gaseous WF2(NH2)⁻, triplet, anion of: amidodifluorotungsten by ωB97X-D3(BJ) -> Hirshfeld charge q(W) -0.09 e, q_Hirshfeld per F atom -0.32 e, amido ligand charge (Hirshfeld) -0.26 e, Hirshfeld Nα − Nβ for the W atom 1.82, per-atom F Hirshfeld spin population 0.06, Hirshfeld Nα − Nβ for the amido ligand 0.06
F_O defect in a-In-Ga-Zn-O with a cation ratio of In:Ga:Zn = 1:4:1, for EF at the conduction band minimum and ½F2 and ½O2 reservoirs, at the oxygen site formerly bound to gallium at 1.83 and 1.87 Å and indium at 2.25 Å by DD-PBE0 (remark: a learned potential made the glass; not checked against measurements; one site in one model) -> defect formation energy E^f[X^q] for q = +1 0.28 eV, defect formation energy E^f[X^q] for q = -1 0.62 eV
a-InGaO (In:Ga = 1:1), In atom (neighbours O at 2.04, 2.16, 2.16 and 2.17 Å; nearest metal Ga at 3.41 Å; 2.03 Å from the defect) at an O vacancy (charge +1; the missing O was bonded to 3 In; nearest metals In at 2.0 Å, In at 2.0 Å, In at 2.4 Å, Ga at 3.2 Å and In at 3.5 Å) by HSE06 on r2SCAN geometries (remark: a learned potential made the glass; this form is never the stable one in HSE06) -> s contribution to the local spin moment in the PAW sphere 0.052 electrons, atomic p spin population (PAW sphere) 0.026 electrons, spin-up minus spin-down d occupation in the atom's PAW sphere 0.007 electrons
interstitial C at the coincidence interface of Al-terminated θ-CuAl2(001) with two sheets of graphene, 1.08 nm² per solute atom, 3:20 coincidence of surface unit cells, 15° in-plane rotation, strain in graphene of 3.5% and -0.4% by rev-vdW-DF2 (remark: the same calculation in r2SCAN missed its lab check; an idealized interface, with no sites tried inside the graphene) -> effect of solute on work of separation, per solute atom, Rice-Wang (positive = cohesion-enhancing, negative = embrittling), CuAl2-side fracture surface carrying the solute -0.03 eV
a-Si3N4 slab carrying 4.3 F and 4.3 NH per nm² of surface, etch step (*N)SiF3 + HCl(g) → *NH + SiClF3(g) (HCl breaking the last Si-N back bond; once the site has reacted with 2 HF), reaction site: Si, initial bonds to F: 1.57, 1.57 and 1.58 Å, to N: 1.68 Å, bond broken: 1.68 Å, cell area: 1.16 nm² by HSE06-D3(BJ)//r2SCAN+rVV10 (remark: r2SCAN+rVV10 missed its lab check on barriers; its edge-sharing tetrahedra may be unusually reactive; one patch of a glass that a learned potential made; one site of one small amorphous model; the reference surface relaxed to a lower form; the surface is metastable, as it has a lower form) -> ΔE‡ relative to the adsorbed reactants 1.01 eV, energy of the transition state with respect to the infinitely separated reactants 0.66 eV, reverse barrier height measured from the adsorbed product state 0.84 eV
iridium–lead neutral-atom pair in isolation, lowest electronic state found, relative to the separated-atom limit by scalar-relativistic ωB97M-V (remark: not checked against measurements; lacks spin-orbit coupling, which matters here) -> E_int at R = 1.2 Å 155.4 eV, E_int at R = 1.3 Å 100.9 eV, E_int at R = 1.4 Å 65.48 eV, E_int at R = 1.5 Å 41.52 eV, E_int at R = 1.6 Å 25.78 eV, E_int at R = 1.8 Å 8.652 eV
wurtzite GaN with Sr on 4.17% of the cation sites and Si on 4.17% of the cation sites, stress-free, one quasi-random Ga44Sr2Si2N48 cell by r2SCAN (remark: not checked against measurements) -> static dielectric constant in the c-plane, strain-clamped 9.97, clamped static relative permittivity along the c axis 11.05
free-standing (011) slab of monoclinic (P21/c) ZrO2 with 8 cation layers, 2 H2O adsorbed on each surface per 38 Å² cell by LDA on r2SCAN+rVV10 geometries (remark: not checked against measurements) -> energy above the monoclinic bulk (space group P21/c), with H2O referenced to the free molecule at 0 K 24.0 meV per cation
Cl adsorbed on clean NiAl(110), coverage 13.0 nm⁻², surface area of 0.92 nm² per cell by r2SCAN+rVV10 (remark: a rebuilt layer, which a real surface needn't reach; from a provisional projection) -> ICOHP(Cl-Al), mean for added Cl bonded to 1 Al -7.22 eV, ⟨ICOBI⟩(Cl–Al), added Cl, CN_Al = 1 0.91
Ta (Im-3m, #229), exchange of a solute Mn atom with a neighboring Ta vacancy, jump vector (0.5, 0.5, 0.5) in fractional coordinates, jump length 2.86 Å by PBEsol + a wind-force scattering model (remark: the same calculation in r2SCAN missed its lab check; its sign is often wrong in transition metals) -> electron-wind coefficient K = Z*_wind ρ for current along the jump (negative for a push along the electron flow) 59 uOhm cm
reaction Co(acac)3(g) + 13/2 SiH2Cl2(g) → CoSi2(s) + 9/2 SiCl2(g) + 9/2 C2H2(g) + 6 CO(g) + 21/2 H2(g) + 4 HCl(g), acac: acetylacetonate by ωB97M(2) with measured sublimation enthalpies and rev-vdW-DF2's formation energy of the solid (remark: the same calculation in ωB97M-V missed its lab check) -> ΔrH(298 K) 25.14 eV
Ru(dmbd)(CO) adsorbed on Ru(0001), dmbd: 2,3-dimethylbutadiene by rev-vdW-DF2 (remark: this method missed its lab check) -> formation energy w.r.t. Ru(s) + CH4(g) + H2O(g) + H2(g) 5.51 eV
Rh (Fm-3m, #225), exchange of a solute Si atom with a neighboring Rh vacancy, jump vector (0, 0.5, 0.5) in fractional coordinates, jump length 2.69 Å by RPBE + a wind-force scattering model (remark: the same calculation in r2SCAN missed its lab check; its sign is often wrong in transition metals) -> electron-wind coefficient K = Z*_wind ρ for current along the jump (negative for a push along the electron flow) 70 uOhm cm
alpha-quartz SiO2 (P3221, #154), substitutional boron impurity at the silicon site next to a substitutional sulfur impurity at the oxygen site, charge -1, C1 symmetry, local vibrational mode: the highest of 2, in a phonon gap by r2SCAN -> kinetic energy distribution (KED) fraction for the B atom in the defect 0.48, fraction of the mode's kinetic energy on a nearby Si atom (largest contribution among 3 such atoms) 0.19, mode kinetic energy fraction on O at 1.44 Å from the defect B atom (higher value of 2 such neighbors) 0.11, fractional contribution of a nearby silicon atom to the kinetic energy of the mode (2nd highest of 3 such contributions) 0.05, fraction of the mode's kinetic energy on a nearby Si atom (3rd largest contribution among 3 such atoms) 0.03, KE(O)/KE(mode) for O at 1.44 Å from defect B (lower ratio of 2 such atoms) 0.02
intermediate in the aqueous cleavage of the Si-O bond of Si(OH)2-O in the ring Si(OH)2O(Si(OH)2O) (a cluster model of strained SiO2) by OH⁻, 3 further explicit waters, etchant at 1 mol/L, associative path; at this point: adduct by B3LYP-D4/C-PCM -> distance between the central Si and the leaving O 1.934 Å
interstitial H in amorphous InGaZnO4 of low density (4.75 g/cm³), mean over O sites bonded to 1 Ga + 2 Zn by r2SCAN (remark: a learned potential made the glass; not checked against measurements) -> energy relative to the average O site, charge +1 -0.17 eV
bixbyite In2O3 (Ia-3, #206), substitutional bromine impurity at the oxygen site, charge state +3 by r2SCAN (remark: such values missed their lab check) -> initial-state chemical shift of the oxygen 1s binding energy, referenced to the perfect lattice, for the atom with the higher value of 2 distinct kinds lying 3.3 Å from the centre of the defect 1.40 eV, initial-state O 1s core-level binding energy shift relative to the pristine crystal for an atom 3.9 Å from the defect center 1.44 eV
cuprite (Cu2O), substitutional nickel impurity at the copper site by DD-RSH-CAM (remark: this charge state isn't settled) -> closest nickel–oxygen distance, charge state +1 1.87 Å, off-centre displacement of the Ni atom at charge +1 0.00 Å, closest nickel–oxygen distance, charge state 0 1.88 Å, off-centre displacement of the Ni atom at charge 0 0.00 Å
SiHF3 on MnP-type RhSi(011), Si-terminated, in the b < a < c axis setting by optB88-vdW//rev-vdW-DF2 (remark: the same calculation in rev-vdW-DF2 missed its lab check) -> binding energy to the surface (negative if bound) -0.31 eV, E_f [HF(g)/SiH4(g)/H2(g) reference] -4.38 eV
an SnS-type monolayer of SnSe, uniform polarization reversal at fixed lattice by r2SCAN+rVV10 (remark: not checked against measurements) -> energy barrier for polarization reversal 66.63 meV per 4-atom cell
reaction HMe-amd* → Me-amd* + H* on Ir(111), HMe-amd: N,N'-dimethylacetamidine, Me-amd: N,N'-dimethylacetamidinate by r2SCAN+rVV10//rev-vdW-DF2 (remark: the same calculation in rev-vdW-DF2 missed its lab check) -> activation energy from the adsorbed reactant 0.70 eV, Ea,app (from the gas-phase reactant) -1.94 eV
Si(111) with one H bonded to every outermost Si atom, etch step H(g) → H (on the site's own Si), with the surface's Si-Si (the named bond) parted, which frees SiH2(OH)2 (the first reaction of H• near the Si-Si back bond of (*Si)SiH(OH)2), surface area of 1.15 nm² per cell by HSE06-D3(BJ)//r2SCAN+rVV10 with a CCSD(T) cluster correction (remark: this method missed its lab check on barriers; another bond may react more easily; its electronic state is in doubt; semilocal DFT tends to lower or remove radicals' barriers) -> Eb,rev 1.61 eV
F⁻ production by DEA to gas-phase CH2FCHF2 with CH2FCHF as the neutral fragment, parent molecule: 1,1,2-trifluoroethane by B2GP-PLYP-D3(BJ)//ωB97X-D3(BJ) (remark: not checked against measurements) -> thermochemical onset at 0 K 1.61 eV
amorphous HfO2 surface bearing 6.7 OH groups per nm², reaction O-[C4H12NSi]* + HfCp(NMe2)3 → O-Hf(C5H5)(NMe2)2* + [C4H12NSi]NMe2 (HfCp(NMe2)3 = (cyclopentadienyl)tris(dimethylamido)hafnium) at a full inhibitor layer of bis(dimethylamino)dimethylsilane (bound by SiMe2(NMe2)2 + H* → SiC4H12N* + C2H7N; 1.7 per nm²), A = 1.19 nm² per cell by r2SCAN+rVV10 (remark: an unconfirmed saddle; one patch of a glass that a learned potential made; other bonds change too) -> net Bader charge of the reacting O atom at the TS -1.57 e, net Bader charge of the reacting Si atom at the TS 3.02 e, net Bader charge of the reacting Hf atom at the TS 2.40 e, net Bader charge of the reacting N atom at the TS -1.21 e